Calculated properties

AlZr₂Sc in Fm3̄m by PET-OMat-S (machine-learned potential) => C11 68.81 GPa, C12 87.12 GPa, C44 59.87 GPa
CrTiHfN3 in P3m1 by DFT (PBE) => volume per atom 10.0 Å3/atom
NbAlSr₂O₆ in P4/mmm, ε_biax = +1.6% in the (001) plane by DFT-LDA => relative change in the (001) interplanar spacing -0.992 %
cubic K2SnBr6 in Fm-3m by hybrid DFT (HSE06) => theoretical minimum vertical band gap 2.276 eV
ScBN₂ in P6̄m2 by DFT (r2SCAN) => density of states within about 0.2 eV of the Fermi energy 0.329 states/eV per atom, mean carrier speed at the Fermi energy 1.919 10⁵ m/s
Na2AlBC2 in P-6m2, at 2 GPa by DFT (PBEsol) => (V − V0)/V0 -2.469 %
ZrSnS4, sheet, on the lattice of TiSnS4 by hybrid DFT (HSE06) (remark: doubtful: the step to a band edge, which was taken from another method's bands, may not hold here) => VBM depth below vacuum 6.81 eV
SnC in P63mc, -1.5% uniaxial strain along [1-100] by GLLB-SC => theoretical bandgap 1.32 eV
LuLiO₂ in R3̄m by MACE-MPA-0 (machine-learned potential) => volume per atom 11.6 Å3/atom
NiPSe3 in R3, -1.5% biaxial strain in the (0001) plane by rev-vdW-DF2 => theoretical bandgap 0.21 eV [experiment: unstrained NiPSe3 (C2/m): optical gap = 1.2 eV]
Sn₃Ag₅Au₄ in P3m1 by DFT-LDA (remark: doubtful: it includes the strain energy of another functional's geometry) => formation energy -0.06 eV atom⁻¹
ordered Mg₀.₅Cd₀.₂₅Zn₀.₂₅Se in P4/mmm, ε_biax = -2.25% in the (110) plane by SevenNet-0 (machine-learned potential) => ΔE vs. the undeformed cell 8.087 meV per atom, average in-plane stress (tensile positive) -2.721 GPa
WZrN₂ in P6̄m2 by DFT (PBE) => density of states within about 0.2 eV of the Fermi energy 0.372 states/eV per atom, mean carrier speed at the Fermi energy 6.486 10⁵ m/s
ordered Ca₃Sn₀.₅Ge₀.₅O in P4/mmm, ε_biax = -1.2% in the (001) plane by PBE+D3(BJ) => volume per atom 20.8 Å3/atom
BiTe3 in R3m by PBE+D4 => volume per atom 32.3 Å3/atom
Sc2InN3 in P-3m1, +2.4% biaxial strain in the (0001) plane, other dimensions held by HSE03 => theoretical minimum vertical band gap 3.182 eV